hybrid DFT (HSE06) predicts that H in an interstitial position neighboring interstitial N in Ga1 N1 (charge +1, spin 1/2, about C1 symmetry, nucleus: Ga with 4 N at 1.89 to 1.97 Å, 2.74 Å from the atom with the most spin) (remark: the isotropic part lacks core polarization) has a principal value of A(⁶⁹Ga) closest to zero of 60.9 MHz, a ⁶⁹Ga A-tensor eigenvalue of intermediate magnitude of 61.4 MHz and a ⁶⁹Ga principal hyperfine coupling constant (largest in magnitude) of 109 MHz.